tetragonal YRuRh2C (space group #123) / DFT (PBEsol) / formation energy from the elements: -0.42 eV atom⁻¹
tetragonal AgMg2GaO4 (space group #121) / MACE-MPA-0 (machine-learned potential) / formation energy from the elements: -2.03 eV atom⁻¹
tetragonal BaCaW2O8 (space group #82) / AM05 / formation energy from the elements: -2.68 eV atom⁻¹
trigonal Cu3AuInSn (space group #156) / HSE06 hybrid DFT / formation energy from the elements: -0.01 eV atom⁻¹
GeO2 (space group I-4) / DFT-LDA (remark: doubtful: it includes the strain energy of another functional's geometry) / formation energy from the elements: -1.89 eV atom⁻¹; vs experiment: GeO2 (phase not stated): formation enthalpy = -551 kJ/mol (298 K)
trigonal lithium indate (space group #156) / DFT (PBEsol) / formation energy from the elements: -1.81 eV atom⁻¹
monoclinic Ba2SrLaO4 (space group #12) / DFT (PBEsol) / formation energy from the elements: -2.76 eV atom⁻¹
NbRuPtPd (space group Pmmm) / HSE06 hybrid DFT / formation energy from the elements: -0.53 eV atom⁻¹
monoclinic BiSbSe2Te (space group #11) / BEEF-vdW / formation energy from the elements: -0.26 eV atom⁻¹
monoclinic Hf3Ti3Mo2Ga4 (space group #12) / DFT (PBEsol) / formation energy from the elements: -0.43 eV atom⁻¹
hexagonal dinickel silicide (space group #189) / MACE-MPA-0 (machine-learned potential) / formation energy from the elements: -0.55 eV atom⁻¹; vs experiment: Ni2Si (Pnma): formation enthalpy = -139 kJ/mol
monoclinic Pb4SSe2Te (space group #10) / r2SCAN+rVV10 / formation energy from the elements: -0.62 eV atom⁻¹